Ga2NiTm [Cmcm] by DFT (r2SCAN) -> worst-axis ρ0λ 22.0 ×10⁻¹⁶ Ω m²